Computed values

We ran r2SCAN on an In atom (bonded to 4 O; 3.92 Å from the defect) at interstitial H (charge +1; as a hydroxyl; nearest metals In at 2.5 Å, In at 2.7 Å, In at 2.7 Å, In at 2.7 Å and Zn at 2.7 Å) in amorphous In-Ga-Zn oxide (In:Ga:Zn = 2:2:1) (remark: such values missed their lab check, which had only other elements; a learned potential made the glass; includes a lasting rearrangement of the glass) and found that its quadrupole coupling C_Q of ¹¹⁵In is -322 MHz and its field-gradient asymmetry η is 0.66.